Simulation summary

compound & space group & system & theory & remark & work function Φ [eV] & experiment \\
\hline
CuPdBaSi(11-20) surface & R3m, No. 160 & 8.4 Å thick layer & MS1 & - & 2.93 & - \\
Mo$_3$Ta$_2$S$_{10}$ & - & Mo$_\text{Ta}^{0}$ center (site 2 of 2) in a sheet, cell size N$_{atoms}$ = 30 & optB88-vdW & - & 6.11 & - \\
Y2ScGe2 & P4/mbm & (100) surface, 3.6 Å film & r²SCAN+SOC & - & 3.03 & - \\
TaTiSb(1 0 0) surface & I4/mmm, No. 139 & 8.0 Å thick layer & DFT-PBEsol & - & 4.36 & - \\
Cu3Zn & Pm-3m & (111) surface, 6.3 Å film & AM05 & - & 4.63 & - \\
Ge2S3Te & - & sheet & DFT-r2SCAN & - & 5.35 & - \\
V2Sn2S3Se5 & - & neutral Se vacancy (site 1 of 5) in a sheet, 36-atom cell & DFT-PBEsol & - & 5.41 & - \\
GaCuAu$_2$Sc$_4$(11-20) surface & R-3m, No. 166 & 7.0 Å thick layer & DFT-PBEsol & - & 3.84 & - \\
9R Li & R-3m & (0001) surface, 5.0 Å film & DFT-r2SCAN & doubtful & 3.45 & Li (bcc, Im-3m): work function 2.9 eV (polycrystal, field emission) \\
NiCo(11-20) surface & P-6m2, No. 187 & 3.7 Å thick layer & DFT-PBEsol & - & 4.66 & - \\
Al$_2$CuNiCo(11-20) surface & P3m1, No. 156 & 7.8 Å thick layer & r²SCAN+rVV10 & - & 4.73 & - \\
Zr$_3$Hf$_2$N$_4$(10-11) surface & P-3m1, No. 164 & 10.9 Å thick layer & DFT-r2SCAN & - & 3.39 & - \\
PdRh$_5$Mn$_6$(0 1 0) surface & Cmmm, No. 65 & 12.7 Å thick layer & DFT-PBEsol & - & 4.61 & - \\
GaCoIrSc(1 1 0) surface & F-43m, No. 216 & 8.6 Å thick layer & DFT-r2SCAN & doubtful: the cells may be in different spin or electronic states, so their differences needn't come from the stated change & 4.22 & - \\
CuAg$_3$(10-10) surface & P6$_3$/mmc, No. 194 & 9.7 Å thick layer & WC & - & 4.37 & - \\
CsCl-type ThSe(1 1 0) surface & - & 10.2 Å thick layer & r²SCAN+SOC & - & 2.41 & - \\
Ta4WC5 & - & (100) film, about 14 Å thick ({211} on the underlying cubic axes), with V for the outermost Ta & DFT-HSE06 & doubtful & 4.44 & - \\
HfMo2Ga2 & P4/mbm & (101) surface, 10.6 Å film & vdW-DF3-opt1 & - & 3.99 & - \\
TbCuSb2 & P4/nmm & (100) surface, 4.3 Å film & PBEsol+SOC & - & 3.90 & - \\
AlAu(0001) surface & P6$_3$/mcm, No. 193 & 7.1 Å thick layer & HSEsol & - & 4.70 & - \\
YCoRuGe2 & I-4m2 & (100) surface, 4.0 Å film & DFT-HSE06 & doubtful & 4.26 & - \\
AlLa$_2$Si(1 1 0) surface & P2$_1$/m, No. 11 & 10.0 Å thick layer & DFT-HSE06 & - & 2.73 & - \\
VSn3SSe7 & Pm & sheet, 2 layers & rVV10 & - & 5.68 & - \\
Zn$_2$Ag$_6$Au(0 0 1) surface & C2/m, No. 12 & 9.5 Å thick layer & HISS & - & 4.22 & - \\
InPd$_2$(1 1 0) surface & C2/m, No. 12 & 11.1 Å thick layer & BLYP & - & 3.90 & - \\
Ga$_2$In$_3$Te$_5$(1 0 0) surface & C2/m, No. 12 & 10.9 Å thick layer & EV93 & - & 3.92 & - \\
fluorite-type Sn$_2$Pt(1 1 0) surface & - & 9.1 Å thick layer & vdW-DF3-opt1 & doubtful & 4.57 & - \\
Al$_2$CuRu(1 1 0) surface & Fm-3m, No. 225 & 8.4 Å thick layer & BEEF-vdW & - & 4.90 & - \\
MnCr2TaO8 & Cmmm & (010) surface, 9.6 Å film & DFT-HSE06 & not the ground state & 7.10 & - \\
AlNi$_2$Ti$_2$(1 0 0) surface & P4/mbm, No. 127 & 13.4 Å thick layer & DFT-PBEsol & - & 3.89 & - \\
Ti5AlPb2 & I4/mcm & (100) surface, 10.6 Å film & DFT-r2SCAN & - & 4.33 & - \\
ScV4Ru5 & P4/mmm & (110) surface, 4.2 Å film & DFT-HSE06 & - & 4.38 & - \\